{"compound": "A-type lanthana", "system": "vanadium atom occupying a La lattice site, net spin 2 μB at charge 0 and 3 μB at charge -1", "method": "DD-r2SCAN", "remark": "one vibration describes it poorly; from an extrapolated curve; such values missed their lab check", "Huang–Rhys factor for lattice relaxation after the charge-state change 0 → -1, evaluated in charge state -1": 84}
{"compound": "germanium-I", "system": "C_Ge-C_Ge, net spin 0 μB at charge 0 and 1 μB at charge -1", "method": "HSE06", "remark": "a lower electronic state was found; the pair isn't bound at some charges; one vibration describes it poorly; such values missed their lab check", "Huang–Rhys factor for lattice relaxation after the charge-state change -1 → 0, evaluated in charge state 0": 15, "1D effective phonon energy ħΩ, charge 0, 0/-1 CCD [meV]": 51, "1D effective phonon energy ħΩ, charge -1, 0/-1 CCD [meV]": 14}
{"compound": "4H-SiC", "space_group": "P63mc", "system": "Mg on Si's site next to Si on C's site, on the quasi-cubic site of C and the quasi-cubic site of Si, net spin 1 μB at charge +3 and 2 μB at charge +2", "method": "HSE06", "remark": "it has rearranged away from the named sites; one charge is never the lowest (negative U); one vibration describes it poorly; such values missed their lab check", "Huang–Rhys factor for lattice relaxation after the charge-state change +2 → +3, evaluated in charge state +3": 20, "1D effective phonon energy ħΩ, charge +3, +3/+2 CCD [meV]": 21, "Huang–Rhys factor for lattice relaxation after the charge-state change +3 → +2, evaluated in charge state +2": 27, "1D effective phonon energy ħΩ, charge +2, +3/+2 CCD [meV]": 23, "emission FWHM at 0 K for electron capture in charge state +3 [eV]": 0.29, "spectral width of the emission at T = 0 K (h⁺ capture, initial q = +2) [eV]": 0.27}
{"compound": "wurtzite ZnO", "space_group": "P63mc", "system": "As on O's site, net spin 0 μB at charge +3 and 1 μB at charge +2", "method": "DD-r2SCAN", "remark": "it has rearranged away from the named sites; the same atoms are lower as another defect; a lower electronic state was found; one charge is never the lowest (negative U); one vibration describes it poorly; such values missed their lab check", "Huang–Rhys factor for lattice relaxation after the charge-state change +2 → +3, evaluated in charge state +3": 61, "1D effective phonon energy ħΩ, charge +3, +3/+2 CCD [meV]": 30, "1D effective phonon energy ħΩ, charge +2, +3/+2 CCD [meV]": 22}